Computed values

At the DFT-LDA level, Sn2MgO3 in P4/nmm, No. 129 (-2.25% biaxial (001) strain at constant perpendicular cell length) shows a calculated minimum direct band gap of 1.008 eV.

According to DFT (PBE), SnSi5Ge6 in C2 (+2% biaxial strain in the (010) plane) has a strain energy per atom of 7.155 meV/atom and a mean in-plane stress σ∥ (positive = tensile) of 2.398 GPa.